{"compound": "a 2-atom Re cluster on Mo(110), with half a layer of O in threefold hollows (2×1)", "system": "lowest form found, including any reaction with the surface", "method": "r2SCAN+rVV10", "remark": "it reacts with the surface, and a lower structure may well be missing", "r_min(Re-Re) within the cluster [Å]": 2.73, "distance to the nearest surface O atom [Å]": 1.79, "cluster net charge from Bader analysis [e]": 1.17, "Hirshfeld net spin population N↑ − N↓ of the cluster [μB]": 0.0, "adhesion energy of the cluster to the support, without cluster relaxation energy (positive = attractive) [eV]": 10.50}